DFT-r2SCAN predicts that orthorhombic Ga3PdLa2 [Pmc21] (spin-orbit: if heavy) has a r2SCAN logarithmically averaged phonon energy ħω_log, with the spin-orbit coupling correction if any of 9.3 meV, a clean-limit λ_L (r2SCAN, SOC-corrected where applicable) of 105 nm, a coherence length ξ of the defect-free superconductor from r2SCAN, with any correction for spin-orbit interaction of 69 nm, a r2SCAN Fermi-surface spread of the superconducting gap Δ_k, including any spin-orbit correction of 22 % and an electron–phonon coupling constant times mean square phonon energy of 95.2 meV².
DFT-r2SCAN predicts that ZrNbC2 [C2/m] (spin-orbit: if heavy) has a r2SCAN logarithmically averaged phonon energy ħω_log, with the spin-orbit coupling correction if any of 31.5 meV, a clean-limit London penetration depth of 48 nm, a coherence length ξ of the defect-free superconductor from r2SCAN, with any correction for spin-orbit interaction of 99 nm, a r2SCAN Fermi-surface spread of the superconducting gap Δ_k, including any spin-orbit correction of 24 % and a λ⟨ω²⟩ (r2SCAN, with any SOC correction) of 1197 meV².
DFT-r2SCAN gives orthorhombic GaSr4Si3 [Amm2] (spin-orbit: if heavy) a r2SCAN logarithmically averaged phonon energy ħω_log, with the spin-orbit coupling correction if any of 17.9 meV and a λ⟨ω²⟩ (r2SCAN, with any SOC correction) of 79 meV².
DFT-r2SCAN predicts that tetragonal In2AgMg [P4/mmm] (spin-orbit: if heavy) has a r2SCAN logarithmically averaged phonon energy ħω_log, with the spin-orbit coupling correction if any of 7.7 meV, a clean-limit λ_L (r2SCAN, SOC-corrected where applicable) of 27 nm, a coherence length ξ of the defect-free superconductor from r2SCAN, with any correction for spin-orbit interaction of 1357 nm and an electron–phonon coupling constant times mean square phonon energy of 69 meV².